Calculated properties

1. Ag2ZnGeTe4 (I-4): r²SCAN+SOC (remark: The undoped crystal's own electrons and holes change the coefficient by 10 μV/K or more up to 10¹⁹ per cm³ at 600 K and up to 10¹⁹ at 900 K, and the second set's often at heavier doping and lower temperature too. Those values, of which some even have their sign reversed, hang on the gap, and on giving electrons and holes the same relaxation time. r2SCAN usually makes a gap too narrow. HSE06 gives these bands a gap of 0.72 eV) Seebeck coefficient S of the undoped material at 300 K -230 uV/K, Seebeck coefficient S of the undoped material at 600 K -93 uV/K, Seebeck coefficient S of the undoped material at 900 K -36 uV/K